DFT results

formula & symmetry & case & functional & remark & result \\
\hline
orthorhombic LaYRu$_2$Ge$_2$Si$_4$ & No. 38 & - & DFT-HSE06 & - & bulk modulus 125 GPa \\
monoclinic CdCu$_2$SnTe$_3$Se & No. 8 & - & vdW-DF3-opt1 & - & density of states within about 0.2 eV of the Fermi level 0.072 states/eV per atom \\
CaMgAu2Al & I-4m2 & - & r2SCAN+SOC & doubtful: it includes the strain energy of another functional's geometry & formation energy -0.69 eV/atom \\
tetragonal CoRuPd$_4$Al$_6$ & No. 139 & - & HISS & - & theoretical band gap 0.00 eV \\
trigonal Mg$_3$STe$_2$ & No. 164 & - & DFT-PBEsol & without LO-TO splitting & highest zone-center phonon 302 cm-1 \\
tetragonal BaIr$_2$As$_2$ & No. 139 & - & MS2 & doubtful: it includes the strain energy of another functional's geometry & formation energy -0.63 eV/atom \\
tetragonal BaMgAl$_3$ & No. 119 & uniaxial [100] strain of +1% & DFT-HSE06 & - & density of states within about 0.2 eV of the Fermi level 0.291 states/eV per atom; energy relative to the unstrained cell 0.614 meV/atom; uniaxial stress, positive in tension 0.751 GPa \\
rhombohedral CaBi$_2$ZrO$_6$ & No. 148 & - & DFT-PBEsol & - & bulk modulus 85 GPa \\